Calculated properties

r²SCAN with HSE06's shift run on melt-quenched amorphous Ge5Si15Te45S35 (at.%) (remark: a learned potential made the glass; this method failed a lab check: Tauc gap, between like materials) finished: calculated Tauc gap = 0.799 eV
r²SCAN run on melt-quenched amorphous (ZnO)0.603(Ga2O3)0.117(WO3)0.223(SnO2)0.056 (remark: a learned potential made the glass) finished: static dielectric constant = 12.1